{"formula": "spinel Y2MgS4", "sg": "Fd-3m", "case": "Cl on S's site", "xc": "r2SCAN with HSE06 band edges", "remark": "further charges may be stable", "transition level above valence band (+1/0) [eV]": 2.74, "transition level below conduction band (+1/0) [eV]": 0.04}
{"formula": "zirconium silicate", "sg": "I4_1/amd, #141", "case": "nitrogen–lanthanum defect pair (N_O–La_Zr)", "xc": "PBE0", "transition level above valence band (+1/0) [eV]": 1.88, "transition level above valence band (0/-1) [eV]": 2.45, "transition level above valence band (-1/-2) [eV]": 3.31}
{"formula": "ordered Ga0.875Al0.125As", "sg": "F-43m, #216", "case": "aluminum-site magnesium (Mg_Al)", "xc": "r2SCAN with HSE06 band edges", "transition level above valence band (0/-1) [eV]": 0.04, "transition level below conduction band (0/-1) [eV]": 1.43}
{"formula": "Nb7TaLi8O24", "sg": "R3, #146", "case": "tantalum vacancy defect (Vac_Ta)", "xc": "DD-RSH-CAM", "remark": "further charges may be stable", "transition level above valence band (+3/0) [eV]": 2.33, "transition level below conduction band (+3/0) [eV]": 3.88, "transition level above valence band (0/-1) [eV]": 3.06, "transition level below conduction band (0/-1) [eV]": 3.14, "transition level above valence band (-1/-5) [eV]": 3.15, "transition level below conduction band (-1/-5) [eV]": 3.06}